PBE0-D3(BJ) on r2SCAN+rVV10 geometries predicts that the reaction Si-N + HF → Si-F + H-N of one molecule with one Si-N bond in hydrogenated amorphous silicon carbonitride (a-SiCN:H, 21 at.% H, Si46N32C26H28 cell) (for one 1.77 Å bond between the attacked Si (bound to 1 H, 3 N) and the leaving N (bound to 3 Si, at 113° and 116° to the bond), selected for a low-energy transition state) (remark: the glass is a bond-switching model; this glass's gap and easiest reactions may be those of defects) has a calculated supercell bandgap at the Γ point prior to insertion of the molecule of 4.64 eV, a calculated zone-centre energy gap of the cell before the neighbouring molecule reacts of 4.66 eV, a calculated zone-center band gap of the transition-state supercell of 4.67 eV and a calculated Γ–Γ gap of the periodic cell in the product configuration of 4.74 eV.
PBE0-D3(BJ) on r2SCAN+rVV10 geometries predicts that the reaction Si-CH3 + HBr → Si-Br + CH4 of one molecule with one Si-CH3 bond in hydrogenated amorphous silicon carbonitride (a-SiCN:H, 39 at.% H, Si36N22C28H54 cell) (single representative site, Si-C length 1.87 Å, attacked Si coordination 1 H + 3 C, leaving C coordination 3 H + 1 Si, angles at C of 105, 113 and 114 deg to the bond) (remark: the glass is a bond-switching model) has a calculated supercell bandgap at the Γ point prior to insertion of the molecule of 5.46 eV, a calculated zone-centre energy gap of the cell before the neighbouring molecule reacts of 5.46 eV and a calculated Γ–Γ gap of the periodic cell in the product configuration of 5.43 eV.
PBE0-D3(BJ) on r2SCAN+rVV10 geometries gives the reaction P=O + NH3 → P(NH2)-OH of one molecule with one P=O bond in BPSG dielectric containing three boron and two phosphorus atoms per 14 silicon atoms (represented by Si28B6P4O75) (one typical 1.45 Å bond, attacked P center with r_P–O = 1.45/1.56/1.56/1.58 Å, O of P=O coordinated by 1 P) (remark: the glass is a bond-switching model) a calculated supercell bandgap at the Γ point prior to insertion of the molecule of 7.63 eV, a calculated zone-centre energy gap of the cell before the neighbouring molecule reacts of 7.78 eV, a calculated zone-center band gap of the transition-state supercell of 6.79 eV and a calculated Γ–Γ gap of the periodic cell in the product configuration of 6.54 eV.
PBE0-D3(BJ) on r2SCAN+rVV10 geometries predicts that the reaction Si-N + CH3OH → Si-OCH3 + H-N of one molecule with one Si-N bond in amorphous SiN:H network in which H makes up 20% of the atoms (Si44N62H26 cell) (single representative site, r(Si–N) = 1.76 Å, 4 N on the attacked Si, 1 H + 2 Si on the leaving N, angles to the bond 103°/121°) (remark: the glass is a bond-switching model) has a calculated supercell bandgap at the Γ point prior to insertion of the molecule of 6.19 eV and a calculated zone-centre energy gap of the cell before the neighbouring molecule reacts of 6.06 eV.
PBE0-D3(BJ) on r2SCAN+rVV10 geometries predicts that the reaction Hf-O + H2O → Hf-OH + H-O of one molecule with one Hf-O bond in glassy Hf2Si2O5N2 (for a single Hf–O bond of 2.11 Å chosen as representative, the attacked Hf having 4 O and 2 N nearest neighbours and the leaving O having 1 Si and 2 Hf, at 97° and 100° to the bond) (remark: a learned potential made the glass) has a calculated supercell bandgap at the Γ point prior to insertion of the molecule of 4.96 eV and a calculated zone-centre energy gap of the cell before the neighbouring molecule reacts of 5.16 eV.